According to r2SCAN+rVV10, tris(acetylacetonato)ruthenium adsorbed on a-Si₃N₄ with 4.3 NH₂/nm² and 4.3 NH/nm² (simulation cell cross-section 2.33 nm²) (remark: not checked against measurements; one patch of a glass that a learned potential made; the slab has a lower form) has a molecular E_ads, negative for exothermic adsorption of -1.18 eV.

According to r2SCAN+rVV10, MoCl5 adsorbed on a full inhibitor layer of benzotriazole (bound by benzotriazole + OH* → C6H4N3* + H2O; 2.1 per nm²), less one molecule per cell, on non-crystalline SiO₂ with 4.1 surface OH groups per square nanometer (simulation cell cross-section 1.45 nm²) (remark: not checked against measurements; one patch of a glass that a learned potential made; the reference layer relaxed to a lower form; the slab has a lower form) has a molecular E_ads, negative for exothermic adsorption of -0.99 eV.